According to DFT-r2SCAN, Pd3Li4KF12 (Im-3, No. 204) (remark: may be too low, without LO-TO splitting) has a highest phonon frequency ω_max of 555 cm^-1.

According to DFT-r2SCAN, VAlO4 (P-1, No. 2) (300 K) has a lattice contribution to the thermal conductivity parallel to a of 8.6 W/mK, a b-axis lattice thermal conductivity of 8.2 W/mK and a phonon thermal conductivity parallel to c of 7.2 W/mK.

At the DFT-r2SCAN level, AgPd2S3 (P-3m1) (at 600 K) shows a 50% thermal conductivity accumulation frequency at 100 nm grain size of 53 cm^-1 and a 90% thermal conductivity accumulation frequency at 100 nm grain size of 268 cm^-1.

According to r2SCAN+rVV10, ZnK2Br4 (P21, No. 4) has a highest phonon frequency ω_max of 240 cm^-1, a frequency of the highest longitudinal optical (LO) mode at the Γ point of 240 cm^-1, a centroid of the phonon DOS of 103 cm^-1, a Debye temperature ΘD based on the mean phonon frequency ⟨ω⟩ of 198 K, a widest phononic band gap of 28 cm^-1 and a zero-point energy correction of 19.2 meV atom⁻¹.

At the r2SCAN+rVV10 level, NH4Al(CO3)(OH)2 (Pnma, No. 62) shows an average on-site force constant of N of 996 N/m, an average on-site force constant of H of 255 N/m, an average on-site force constant of Al of 352 N/m, an average on-site force constant of C of 915 N/m and an average on-site force constant of O of 426 N/m.

According to DFT-r2SCAN, alpha-MnS (Fm-3m) has a vibrational contribution to the free energy at 50 K of 32 meV atom⁻¹, a vibrational contribution to the free energy at 100 K of 29 meV atom⁻¹, a vibrational contribution to the free energy at 200 K of 11 meV atom⁻¹, a vibrational contribution to the free energy at 298 K of -17 meV atom⁻¹, a vibrational contribution to the free energy at 600 K of -147 meV atom⁻¹ and a vibrational contribution to the free energy at 1000 K of -379 meV atom⁻¹.

According to DFT-r2SCAN, Al7YN8 (Cm, No. 8) has an rms atomic displacement of yttrium per Cartesian direction at 0 K of 0.034 Å, an rms atomic displacement of aluminum per Cartesian direction at 0 K of 0.043 Å and an rms atomic displacement of nitrogen per Cartesian direction at 0 K of 0.049 Å.

At the r2SCAN+rVV10 and r2SCAN level, CdHg2MgS4 (I-42m, No. 121) shows a largest longitudinal component of the piezoelectric stress tensor in any direction of 0.63 C/m², a piezoelectric coefficient d33 maximized over crystal orientation of 13.9 pC/N, a maximum shear piezoelectric response d_shear of 26.5 pC/N, a magnitude of the piezoelectric charge constant under hydrostatic pressure of 0.0 pC/N, a max. longitudinal piezo voltage constant g of 107 mV m/N and a maximum thickness-mode electromechanical coupling coefficient k_t² of 3.6 %.